DFT results

Compound, Case, Functional, Remark, Reaction energy from the separated reactants to the adsorbed products [eV]
amorphous HfO2 with 6.7 OH per nm², "reaction O-H* + Y(MeCp)3 → O-Y(MeCp)2* + MeCpH (Y(MeCp)3 = tris(methylcyclopentadienyl)yttrium), 1.19 nm² cell", r²SCAN+rVV10, not checked against measurements; one patch of a glass that a learned potential made; the gaseous product is hardly bound there, -1.31